crystal	symmetry	theory	formation energy [eV/atom]	observed
Ni₃Ca₆NaO₁₂	C2	r2SCANh	-2.3	-
Ba2La2NbAs5	Pnma	r²SCAN	-1.4	-
TcW₄	I4/mmm	r²SCAN	0.0	-
PdFe₆	I4/mmm	r²SCAN	0.0	-
Ru₂₇TaSi₂₆	Pm-3m	r²SCAN	-0.6	-
CoO₃CF	P-1	r2SCAN+U+rVV10	-1.4	-
WGaN₃	Pmn2₁	r²SCAN	-0.2	-
YNiO₄B	P1	r2SCAN+U	-2.7	-
LaBa₂F₇	Immm	PBE0	-4.2	-
MoPdBa₂Te₄	P1	r²SCAN	-1.2	-
Al₂CuSiTe₆	P2₁	r2SCAN+rVV10	-0.3	-
Ca3TiOS4	P1	r²SCAN	-2.4	-
Hf₃Eu₃Sb₄	P-31m	r²SCAN	-0.8	-
TiNi₂BiO₆	P2₁2₁2₁	r2SCAN+U+rVV10	-1.8	-
NaScTe2	P-3m1	r2SCAN+rVV10	-1.4	-
ScPt₂CuO₆	P2	r²SCAN	-1.4	-
Na2Cd2ZrO5	P-1	HSE06	-2.0	-
MgZrFe2Co2	Imm2	r²SCAN	-0.1	-
IrMg₂O₄	Cmmm	r²SCAN	-2.0	-
Cu₃AsO₄	I-42m	r²SCAN	-0.7	-
RuNaO₂F₂	P-42₁c	r²SCAN	-1.9	-
MnO(OH)	Cc	r2SCAN+U	-1.7	MnO(OH) (monoclinic, P21/c): formation enthalpy -577 kJ/mol (298 K)
In₃AgCu₂	R-3m	r²SCAN	0.1	-
Ni2MoO5	Cc	r2SCAN+U	-1.5	-